Simulation summary

With DFT (LDA), we obtain for Ti-site-substituted BaTiO$_{3}$ in the perovskite structure (5 Zr per 8 f.u.) (one SQS supercell, lattice and ions fully relaxed) (remark: not checked against measurements) a ΔE vs. 0.375 BaTiO$_{3}$ (perovskite) + 0.625 BaZrO$_{3}$ (perovskite) of 45.8 meV per formula unit.